First-principles data

Compound & Symmetry & Case & Theory & Result \\
\hline
L12 Ru$_{3}$Nb & - & vanadium substituting for Nb, 1 in 8 & r2SCAN & lattice constant a 3.860 Å; average distance from the dopant site to its 12 nearest neighbors 2.671 Å; atomic volume change ΔΩ/Ω$_{0}$ -0.857 % \\
(010) monoclinic SnGeSeTe surface & No. 9 & 12.6 Å film & r2SCAN & ionisation energy 4.8 eV \\